crystal & symmetry & case & theory & remark & result \\
\hline
TiNiSi-type TiPtGe(010) surface & - & 7.7 Å thick & GGA-PBEsol & - & surface energy 2.18 J m-2 \\
YScCu & I4mm & - & PET-OMat-S (machine-learned potential) & - & K$_0$ 56 GPa \\
ZrGa2-type TiAl$_2$ & - & aluminum-site ruthenium (site 1 of 3), doped with 4.17% ruthenium & r²SCAN+SOC & - & DOS within ~0.4 eV of E$_F$ 0.511 states/eV per atom \\
Cs$_2$BaCd$_2$O$_4$(010) surface & C2/m & 4.0 Å thick & HSE & - & VBM depth below vacuum 3.75 eV \\
1T-TiSSe & P3m1 & 2D form, 1 layer thick & r²SCAN & doubtful: it includes the strain energy of another functional's geometry & ΔH$_f$ -1.38 eV/atom \\
CdHg$_3$S$_4$ & Pm-3m & - & r²SCAN & - & average volume per atom 21.0 Å³ per atom \\
Ba$_2$Se$_3$(010) surface & Cmc2$_1$ & 17.6 Å thick & GGA-PBEsol & - & VBM depth below vacuum 4.25 eV \\
NiTi & P21/m & (001) surface, 13.9 Å film & GGA-PBEsol & - & workfunction 3.96 eV \\
AgCuZn$_2$ & I-4m2 & - & SCAN+rVV10 & - & DOS within ~0.2 eV of E$_F$ 0.222 states/eV per atom; average v$_F$ 12.48 10⁵ m/s \\
La3RhPt2Sn3 & P-62m & (10-10) surface, 13.1 Å film & HSE & - & theoretical bandgap energy 0.00 eV \\
CrRu3 & Pmmn & (100) surface, 8.4 Å film & r²SCAN & - & surface energy 2.58 J m-2 \\
Sc$_2$Rh$_5$B$_2$Ge & P4/mbm & - & GGA-PBEsol & - & DOS within ~0.4 eV of E$_F$ 0.268 states/eV per atom \\
Fe3Pt2Ni7 & P4/mmm & Mn substituting for Ni (next to 4 Fe and 8 Ni), 1 in 28 & r²SCAN & - & lattice parameter a 3.639 Å; c 10.76 Å; average distance from the dopant site to its 12 nearest neighbors 2.548 Å; change in average atomic volume 0.645 % \\
Pb$_4$S$_3$Te & Fmmm & - & HSE & - & ΔH$_f$ -0.49 eV/atom \\
ScBi$_2$S$_4$Cl(010) surface & C2/m & 9.8 Å thick & HSE & - & VBM depth below vacuum 6.30 eV \\
Sc2S3 & P-3m1 & sheet, 3 layers & MACE-MPA-0+D3(BJ) (machine-learned potential) & - & energy of cleavage 0.33 J m-2 \\